Calculations on post-aragonite SrCO₃ with optB88-vdW yield a hole conductivity effective mass (directional harmonic mean) of 1.732 m_e.
Calculations on In2GaF5 in I4mm (+1% uniaxial strain along [110]) with hybrid DFT (HSE06) yield a computed direct band gap of 3.500 eV.
Calculations on Lu₂Se₃ (lutetium selenide) in C2/m with DFT-LDA yield a computed electronic band gap of 0.7 eV.
Calculations on Cu2InGaS4 in I-4 with DFT (r2SCAN) (remark: without LO-TO splitting) yield a highest optical phonon frequency at Γ of 341 cm^-1.